{"compound": "MnNiAs", "space_group": "F-43m", "method": "r2SCAN", "density [g/cm³]": 7.10, "energy above competing phases [meV/atom]": -11, "cohesive energy [eV/atom]": 4.00, "states at Fermi level [per eV per atom]": 0.29}
{"compound": "cubic iron(II) disulfide", "method": "r2SCAN", "density [g/cm³]": 5.05, "energy above competing phases [meV/atom]": 11, "cohesive energy [eV/atom]": 4.03, "experiment": "density 5 g/cm³ (298 K), cohesive energy 3.92 eV per atom (pyrite)"}
{"compound": "O2 Sb1 Tl1", "space_group": "C2/c", "method": "r2SCAN+rVV10", "density [g/cm³]": 7.47, "energy above competing phases [meV/atom]": 10, "cohesive energy [eV/atom]": 3.93}
{"compound": "Ga1 Li2 Nb3 O10", "space_group": "I-4m2", "method": "PBEsol", "density [g/cm³]": 4.42, "energy above competing phases [meV/atom]": 162, "states at Fermi level [per eV per atom]": 0.07}
{"compound": "La5 Mg1", "space_group": "P4/mmm", "method": "PBEsol", "density [g/cm³]": 6.12, "energy above competing phases [meV/atom]": 9, "states at Fermi level [per eV per atom]": 1.40}
{"compound": "Tc1 Ti3 Zn1", "space_group": "I4mm", "method": "r2SCAN", "density [g/cm³]": 6.55, "cohesive energy [eV/atom]": 4.70, "states at Fermi level [per eV per atom]": 0.894}
{"compound": "In1 Ir2 Sb1 Ta2", "space_group": "I-42d", "method": "r2SCAN", "density [g/cm³]": 13.74, "energy above competing phases [meV/atom]": -40, "cohesive energy [eV/atom]": 6.38}
{"compound": "Br3 In1 Mg1", "space_group": "Pnma", "method": "r2SCAN+rVV10", "density [g/cm³]": 4.47, "energy above competing phases [meV/atom]": 4, "cohesive energy [eV/atom]": 3.10}